Calculated properties

formula, symmetry, case, theory, remark, average in-plane stress (tensile positive) [GPa]
Li2MoO4Zr, P-6m2, -3% (0001) biaxial strain, DFT (PBEsol), doubtful, -11.13
Cu3Rh, Cmmm, -0.75% (001) biaxial strain, DFT (PBE), doubtful, -1.716
AuGa2Zn2, Ccc2, -1% (010) biaxial strain, DFT (PBE), doubtful, -0.719
InO3Sc, C2/m, "+3% biaxial strain in (010), no Poisson relaxation", DFT (PBE), -, 8.752
TaMo5, Cmmm, "+2% biaxial strain in the (001) plane, other dimensions held", DFT (PBE), -, 10.79
FeS4Ti2, C2/m, +3% (001) biaxial strain, DFT (PBEsol), -, 6.794
Ba2O6SnTi, P4/mmm, -3% (001) biaxial strain, DFT (PBE), -, -10.12
SmBCO (samarium barium copper oxide), -, "+2.4% biaxial strain in (001), no Poisson relaxation", MACE-MPA-0 (machine-learned potential), -, 6.694
Pb2SeTe, Pmc21, "+3% biaxial strain in (100), no Poisson relaxation", DFT (PBEsol), -, 1.875
GeSiSn3, R3m, -3% (0001) biaxial strain, DFT (PBE), -, -3.197
WMoO6, Pm, +3% biaxial strain in the (001) plane, rVV10, -, 6.668
beta-silicon nitride, -, +2% (0001) biaxial strain, DFT (PBE), -, 10.35
NaPb3, P4/mmm, -2.25% (110) biaxial strain, DFT (PBEsol), -, -1.083
GeRu2Si, P21, "-3% biaxial strain in (001), no Poisson relaxation", DFT (PBEsol), -, -17.42
BiIn2Sb, P4mm, +1.2% (110) biaxial strain, DFT (LDA), -, 0.714
L10 PtZn, -, +1% (001) biaxial strain, DFT (LDA), doubtful, 1.892